Computed values

Compound	System	Theory	Remark	Result
reaction Al(iPr-amd)I2* → Al(iPr-amd)I* + I* on Al/Cu-terminated η2-CuAl(001) (axes b < c < a)	iPr-amd: N,N'-diisopropylacetamidinate	harmonic transition-state theory on optB88-vdW//rev-vdW-DF2	the same calculation in rev-vdW-DF2 missed its lab check on barriers; no saddle, as the path falls straight to the products	base-10 logarithm of the forward reaction rate constant in s⁻¹ at 200 °C 12.4; base-10 logarithm of the forward reaction rate constant in s⁻¹ at 300 °C 12.4; base-10 logarithm of the forward reaction rate constant in s⁻¹ at 400 °C 12.4; log10 of the reverse rate coefficient in s⁻¹ per surface site at 300 °C, for unit coverages of the reacting species 8.6; log10 of the probability of reaction per surface impingement from the gas at 300 °C 0.0
elementary step HCHO* → HCO* + H* on Cl-covered Ir(111) with 7.8 preadsorbed Cl atoms per nm²	periodic surface cell of 1.03 square nanometres	harmonic transition-state theory on r2SCAN+rVV10//rev-vdW-DF2	the same calculation in rev-vdW-DF2 missed its lab check on clean surfaces' barriers; the layer rearranges into a higher form than its reference, and a lower one may exist; an adsorbed state may be short-lived; the search may have missed a lower arrangement of the layer	base-10 logarithm of the forward reaction rate constant in s⁻¹ at 200 °C 9.8; base-10 logarithm of the forward reaction rate constant in s⁻¹ at 300 °C 10.3; base-10 logarithm of the forward reaction rate constant in s⁻¹ at 400 °C 10.7
the reaction Al(CH3)2F* → Al(CH3)2* + F* on Al/Ru-terminated RuAl(110)	-	harmonic transition-state theory on optB88-vdW//rev-vdW-DF2	the same calculation in rev-vdW-DF2 missed its lab check on barriers	base-10 logarithm of the forward reaction rate constant in s⁻¹ at 200 °C 5.5; base-10 logarithm of the forward reaction rate constant in s⁻¹ at 300 °C 6.9; base-10 logarithm of the forward reaction rate constant in s⁻¹ at 400 °C 7.8; log10 of the reverse rate coefficient in s⁻¹ per surface site at 300 °C, for unit coverages of the reacting species 11.0; log10 of the probability of reaction per surface impingement from the gas at 300 °C 0.0
the reaction Ru(C2H5)Cp(CO)2* → Ru(C2H5)(CO)2* + (Cp)* on Ru(10-15) precovered with 1.8 (Cp) per nm²	1.69 nm² cell	harmonic transition-state theory on RPBE//rev-vdW-DF2	the barrier may be far too high, as the path may not begin at the reactant's lowest pose; DFT didn't follow the whole path; may be too fast, as any rise to the separated fragments isn't counted	base-10 logarithm of the forward reaction rate constant in s⁻¹ at 200 °C -9.9; base-10 logarithm of the forward reaction rate constant in s⁻¹ at 300 °C -6.2; base-10 logarithm of the forward reaction rate constant in s⁻¹ at 400 °C -3.6; log10(reaction probability per collision from the gas) at 300 °C, site blocking by the layer ignored -20.6
elementary step Al(CH3)2ClI(ads) + ZrI3(ads) → Zr(CH3)I3(ads) + Al(CH3)ClI(ads) on Al-terminated D0_23 ZrAl3(110)	-	harmonic transition-state theory on r2SCAN+rVV10//rev-vdW-DF2	the same calculation in rev-vdW-DF2 missed its lab check on barriers; the barrier may be too low, as DFT didn't follow the whole path	log10 of the forward rate constant in site⁻¹ s⁻¹ at 200 °C and unit coverages 1.7; log10 of the forward rate constant in site⁻¹ s⁻¹ at 300 °C and unit coverages 3.5; log10 of the forward rate constant in site⁻¹ s⁻¹ at 400 °C and unit coverages 4.7; log10 of the reverse rate coefficient in s⁻¹ per surface site at 300 °C, for unit coverages of the reacting species -2.6
the reaction Hf(NH3)F4* → Hf(NH2)F4* + H* on Hf/N-terminated HfN(100)	-	harmonic transition-state theory on optB88-vdW//rev-vdW-DF2	the same calculation in rev-vdW-DF2 missed its lab check on barriers	base-10 logarithm of the forward reaction rate constant in s⁻¹ at 200 °C 1.9; base-10 logarithm of the forward reaction rate constant in s⁻¹ at 300 °C 3.6; base-10 logarithm of the forward reaction rate constant in s⁻¹ at 400 °C 4.8; log10 of the reverse rate coefficient in s⁻¹ per surface site at 300 °C, for unit coverages of the reacting species -9.7
SiIOCH(CH2N(CH3)2)(CH3)* → dmap* + SiI* over NiSi(010), Ni/Si termination, axes b < a < c	dmap: 1-dimethylamino-2-propoxide	harmonic transition-state theory on rev-vdW-DF2	this method missed its lab check on barriers; the saddle has no imaginary mode on a rigid slab	base-10 logarithm of the forward reaction rate constant in s⁻¹ at 200 °C 11.1; base-10 logarithm of the forward reaction rate constant in s⁻¹ at 300 °C 11.3; base-10 logarithm of the forward reaction rate constant in s⁻¹ at 400 °C 11.4; log10 of the reverse rate coefficient in s⁻¹ per surface site at 300 °C, for unit coverages of the reacting species 8.6
AlH3Cl_ads → AlH2Cl_ads + H_ads on aluminum-terminated NiAl(100)	-	harmonic transition-state theory on rev-vdW-DF2	this method missed its lab check on barriers	base-10 logarithm of the forward reaction rate constant in s⁻¹ at 200 °C 9.9; base-10 logarithm of the forward reaction rate constant in s⁻¹ at 300 °C 10.5; base-10 logarithm of the forward reaction rate constant in s⁻¹ at 400 °C 10.8; log10 of the reverse rate coefficient in s⁻¹ per surface site at 300 °C, for unit coverages of the reacting species 9.8
elementary step MoI4* → MoI3* + I* on Si-covered Mo(110) with 10.7 preadsorbed Si atoms per nm²	periodic surface cell of 1.12 square nanometres	harmonic transition-state theory on RPBE//rev-vdW-DF2	an adsorbed state may be short-lived; may be too fast, as any rise to the separated fragments isn't counted	base-10 logarithm of the forward reaction rate constant in s⁻¹ at 200 °C 12.0; base-10 logarithm of the forward reaction rate constant in s⁻¹ at 300 °C 12.1; base-10 logarithm of the forward reaction rate constant in s⁻¹ at 400 °C 12.1
*Rh(CH2CHCH2)2 + *O → *Rh(CH2CHCH2) + *CH2CH(CH2)O on Rh(100)	-	harmonic transition-state theory on RPBE//rev-vdW-DF2	only an estimate, as no saddle converged	log10 of the forward rate constant in site⁻¹ s⁻¹ at 200 °C and unit coverages 0.4; log10 of the forward rate constant in site⁻¹ s⁻¹ at 300 °C and unit coverages 2.4; log10 of the forward rate constant in site⁻¹ s⁻¹ at 400 °C and unit coverages 3.9; log10 of the reverse rate coefficient in s⁻¹ per surface site at 300 °C, for unit coverages of the reacting species 8.0
reaction Ti(N(CH3)2)Cl* → TiCl* + N(CH3)2* on Si/Ti-terminated C54-TiSi2(131) (axes a < b < c)	-	harmonic transition-state theory on r2SCAN+rVV10//rev-vdW-DF2	the same calculation in rev-vdW-DF2 missed its lab check on barriers; the saddle has no imaginary mode on a rigid slab	base-10 logarithm of the forward reaction rate constant in s⁻¹ at 200 °C -2.5; base-10 logarithm of the forward reaction rate constant in s⁻¹ at 300 °C 0.2; base-10 logarithm of the forward reaction rate constant in s⁻¹ at 400 °C 2.1; log10 of the reverse rate coefficient in s⁻¹ per surface site at 300 °C, for unit coverages of the reacting species 9.7
dissociation of adsorbed HCHO into adsorbed HCO and adsorbed H on the Si-terminated (021) surface of ZrSi2 (c < a < b setting)	-	harmonic transition-state theory on r2SCAN+rVV10//rev-vdW-DF2	the same calculation in rev-vdW-DF2 missed its lab check on barriers	base-10 logarithm of the forward reaction rate constant in s⁻¹ at 200 °C 0.9; base-10 logarithm of the forward reaction rate constant in s⁻¹ at 300 °C 3.0; base-10 logarithm of the forward reaction rate constant in s⁻¹ at 400 °C 4.5; log10 of the reverse rate coefficient in s⁻¹ per surface site at 300 °C, for unit coverages of the reacting species 3.0; log10 of the probability of reaction per surface impingement from the gas at 300 °C 0.0
ring-opening reaction of cyclo[CCHCH(O)CHCH]* to adsorbed CHCCHCHCHO over Pt(111)	-	harmonic transition-state theory on rev-vdW-DF2	this method missed its lab check on barriers	base-10 logarithm of the forward reaction rate constant in s⁻¹ at 200 °C 5.7; base-10 logarithm of the forward reaction rate constant in s⁻¹ at 300 °C 7.2; base-10 logarithm of the forward reaction rate constant in s⁻¹ at 400 °C 8.2; base-10 logarithm of the reverse reaction rate constant in s⁻¹ at 300 °C 1.0
reaction Co(CH3N(CH2)CH2CH2N(CH3)CH3)* → Co* + CH3N(CH2)CH2CH2N(CH3)CH3* on Al/Co-terminated CoAl(110) precovered with 4.4 AlCl per nm²	periodic surface cell of 0.91 square nanometres	harmonic transition-state theory on optB88-vdW//rev-vdW-DF2	the same calculation in rev-vdW-DF2 missed its lab check on clean surfaces' barriers; a lower path may have been missed; DFT didn't follow the whole path	base-10 logarithm of the forward reaction rate constant in s⁻¹ at 200 °C -1.6; base-10 logarithm of the forward reaction rate constant in s⁻¹ at 300 °C 0.9; base-10 logarithm of the forward reaction rate constant in s⁻¹ at 400 °C 2.7; log10 of the reverse rate coefficient in s⁻¹ per surface site at 300 °C, for unit coverages of the reacting species 2.9
CoH(PF3)4* → Co(PF3)4* + H* on Co/Si-terminated CoSi(100) with 10.2 H per nm² already adsorbed	periodic surface cell of 1.56 square nanometres	harmonic transition-state theory on rev-vdW-DF2	this method missed its lab check on clean surfaces' barriers; the barrier may be too high, as the path starts above the reactants' lowest state; no saddle, and the path may rise further; may be too fast, as any rise to the separated fragments isn't counted	base-10 logarithm of the forward reaction rate constant in s⁻¹ at 200 °C 6.9; base-10 logarithm of the forward reaction rate constant in s⁻¹ at 300 °C 7.8; base-10 logarithm of the forward reaction rate constant in s⁻¹ at 400 °C 8.5; log10(reaction probability per collision from the gas) at 300 °C, site blocking by the layer ignored -5.1
the reaction MoOI2* → MoOI* + I* on Mo/Si-terminated tetragonal MoSi2(110)	-	harmonic transition-state theory on r2SCAN+rVV10//rev-vdW-DF2	the same calculation in rev-vdW-DF2 missed its lab check on barriers; the saddle has no imaginary mode on a rigid slab	base-10 logarithm of the forward reaction rate constant in s⁻¹ at 200 °C 7.1; base-10 logarithm of the forward reaction rate constant in s⁻¹ at 300 °C 8.1; base-10 logarithm of the forward reaction rate constant in s⁻¹ at 400 °C 8.7; log10 of the reverse rate coefficient in s⁻¹ per surface site at 300 °C, for unit coverages of the reacting species 10.7